Calculated properties

r2SCAN with HSE06 band edges run on IrSbAs in P21/c finished: p-type limit of EF − EV = -0.77 eV, n-type pinning energy below the conduction band minimum = -0.29 eV